## antipolar o-ZrO2 (Pbca) with 6.25% Ba cation substitution compensated by 3.12% vacancies on the O sublattice, epitaxially strained to the (111) plane of the polar phase at -2% biaxial strain, in its own lowest-energy orientation, single Zr30Ba2O62 SQS
r²SCAN+rVV10 results
mean Bader net atomic charge on barium: 1.54 e
mean Bader net atomic charge on zirconium: 2.67 e
mean Bader net atomic charge on oxygen: -1.34 e

## Ba,W co-doped antipolar orthorhombic Pbca ZrO2 with 3.12% Ba and 3.12% W on the cation sites, zero stress, one Zr30BaWO64 special quasirandom structure (SQS)
r²SCAN+rVV10 results
mean Bader net atomic charge on barium: 1.54 e
mean Bader net atomic charge on zirconium: 2.69 e
mean Bader net atomic charge on tungsten: 3.13 e
mean Bader net atomic charge on oxygen: -1.33 e